Calculated properties

[GGA-PBE] (100)-oriented In3PSb2 surface (I-4m2, No. 119), thickness t = 9.1 Å: surface energy σ = 0.37 J/m²
[PET-MAD-S 1.6 (machine-learned potential)] Sn4GeSeTe4 (R3m), (11-20) surface, 4.3 Å film: surface energy σ = 0.19 J/m²
[r²SCAN] (110)-oriented CsCl-type CoTi surface, thickness t = 10.5 Å (remark: doubtful: it includes the strain energy of another functional's geometry): surface energy σ = 2.28 J/m²
[LDA] (100)-oriented GaSc3N4 surface (I4/mmm, No. 139), thickness t = 6.7 Å (remark: doubtful: it includes the strain energy of another functional's geometry): surface energy σ = 1.41 J/m²
[PBE+D3(BJ)] (11-20)-oriented GaN surface (R-3m, No. 166), thickness t = 9.4 Å (remark: doubtful: it includes the strain energy of another functional's geometry): surface energy σ = 1.95 J/m²
[GGA-PBEsol] (010)-oriented Sn8AuPd surface (C222, No. 21), thickness t = 17.3 Å: surface energy σ = 0.48 J/m²
[PBE+D3] (001)-oriented GeSiO4 surface (P21/c, No. 14), thickness t = 4.7 Å (remark: doubtful: it includes the strain energy of another functional's geometry): surface energy σ = 0.89 J/m²
[PET-MAD-S 1.6 (machine-learned potential)] (110)-oriented AlN surface (Fm-3m, No. 225), thickness t = 12.9 Å: surface energy σ = 3.42 J/m²
[LDA] (100)-oriented TiSiO4 surface (Cmmm, No. 65), thickness t = 12.5 Å: surface energy σ = 1.08 J/m²
[r²SCAN] (11-20)-oriented AlBAsSb surface (R3m, No. 160), thickness t = 7.8 Å (remark: doubtful: it includes the strain energy of another functional's geometry): surface energy σ = 0.22 J/m²
[Stillinger-Weber (force field)] Cd3HgZnTe5 (R3m), (11-20) surface, 9.2 Å film: surface energy σ = 0.57 J/m²
[GGA-PBEsol] TiGeSb (P4/nmm), (100) surface, 5.5 Å film: surface energy σ = 1.54 J/m²